Ca1 Rh1 Si1 (space group P4/nmm, #129) by DFT (PBEsol) => density of states N(E) averaged over approximately EF ± 0.2 eV 0.476 states/eV per atom, modulus of rigidity (Hill average) 51.86 GPa, Young's modulus E in the Hill approximation 127.1 GPa, C11 178.6 GPa, C12 71.71 GPa, C13 46.22 GPa